Within r²SCAN+rVV10, K₄(O₂)Br₃ [C2/c] is found to have a computed E_gap of 1.05 eV.
PdAlIrO₆ [P3̄1c] was studied in HSE06, where its computed E_gap equals 0.00 eV.